Simulation summary

Task: estimate the PBEsol ΔSCF on r²SCAN+rVV10 geometries result for a C atom (bonded to H, O and C) of intact adsorbed benzaldehyde on dried amorphous SiO2, with strained, exposed Si and 1.4 free OH per nm² (coverage 0.69 per nm²) (remark: its lab check passed, but had no case like this; one small patch, and a learned potential made the glass; the surface is metastable, as it has a lower form; at best metastable, as a reacted form is lower; less sure, as electrons probably drifted into a level that the hole pulls down).
Answer: binding energy Eb of the carbon 1s level with respect to the vacuum level of the surface without adsorbates (calibrated to one measured line) 293.51 eV

Q: What does r²SCAN ΔSCF on r²SCAN+rVV10 geometries give for a C atom (bonded to 3 H and N; one of 4 alike) of intact adsorbed SiMe2(NMe2)2 on amorphous Al2O3 with 7.2 OH groups/nm² (coverage 0.90 per nm²) (remark: its lab check passed, but had no case like this; one small patch, and a learned potential made the glass; the surface is metastable, as it has a lower form)?
A: The binding energy Eb of the carbon 1s level with respect to the vacuum level of the surface without adsorbates (calibrated to one measured line) is 291.23 eV.